Computed values

1. monoclinic Fe2 Mg1 O4 (#14): r2SCAN+U crystallographic density D_x 4.81 g/cc, E_compound − E_competing phases 88 meV per atom; vs lab value: Fe2 Mg1 O4 (cubic, Fd-3m): density = 4.52 g/cm³
2. rhombohedral Ca4 Fe2 Hg3 O10 (#166): r2SCAN+U formation enthalpy -2.0 eV atom⁻¹